Calculated properties

## the reaction TaI2* → TaI* + I* on Al-terminated Al3Ta(110)
r2SCAN+rVV10//rev-vdW-DF2 results
remark: the same calculation in rev-vdW-DF2 missed its lab check
E_a from the adsorbed reactant: 0.74 eV

## splitting of MoO(CH3)Cl2* into co-products MoOCl2* and CH3* on the (110) face of molybdenum
RPBE//rev-vdW-DF2 results
remark: a bond is so stretched that an adsorbate may be little more than its pieces; the barrier may be far too high, as the path may not begin at the reactant's lowest pose; further bonds break past the saddle
E_a from the adsorbed reactant: 0.64 eV

## the reaction CNH* → NH* + C* on Al/Ni-terminated NiAl(110)
optB88-vdW//rev-vdW-DF2 results
remark: the same calculation in rev-vdW-DF2 missed its lab check
E_a from the adsorbed reactant: 1.00 eV

## SiFN(CH3)2* → N(CH3)2* + SiF* on Si-terminated NbSi2(10-12)
optB88-vdW//rev-vdW-DF2 results
remark: the same calculation in rev-vdW-DF2 missed its lab check; the barrier may be too low, as DFT didn't follow the whole path
E_a from the adsorbed reactant: 0.34 eV

## the reaction SiHCl2* → SiHCl* + Cl* on Si-terminated Mo3Si(110)
rev-vdW-DF2 results
remark: this method missed its lab check
E_a from the adsorbed reactant: 0.18 eV

## reaction Ru(CH2CHCHCH2)(PhEt)* → Ru(PhEt)* + CH2CHCHCH2* on Ru(0001), PhEt: ethylbenzene
r2SCAN+rVV10//rev-vdW-DF2 results
remark: the same calculation in rev-vdW-DF2 missed its lab check; DFT didn't follow the whole path
E_a from the adsorbed reactant: 0.46 eV
transition-state energy relative to the gas-phase reactant: -3.45 eV

## the reaction CH2CHCCHCHCHC* → CHCHCCHCHCHC* + H* on Rh(111)
r2SCAN+rVV10//rev-vdW-DF2 results
remark: the same calculation in rev-vdW-DF2 missed its lab check; the slab's lower magnetic state isn't used
E_a from the adsorbed reactant: 0.39 eV

## Ni(CH2CHCH2)2* → Ni(CH2CHCH2)* + CH2CHCH2* on Ni/Si-terminated NiSi(111)
r2SCAN+rVV10//rev-vdW-DF2 results
remark: the same calculation in rev-vdW-DF2 missed its lab check
E_a from the adsorbed reactant: 0.63 eV
transition-state energy relative to the gas-phase reactant: -2.93 eV